First-principles data

Formula	System	Method	Remark	¹⁷⁷Hf Fermi contact hyperfine interaction [MHz]	¹⁷⁷Hf anisotropic hyperfine parameter b (A∥ = a + 2b) [MHz]
monoclinic hafnium oxide	(S_O + Ti_Hf) complex, charge +1, spin 1/2, on the O site with 3 Hf at a mean 2.08 Å, about C1 symmetry, nucleus: Hf with 6 O at 2.07 to 2.19 Å and 1 S at 2.49 Å, 2.49 Å from the atom with the most spin	r²SCAN on HSE06 geometries	this charge is never the stable one; the isotropic part lacks core polarization	-14.6	-0.82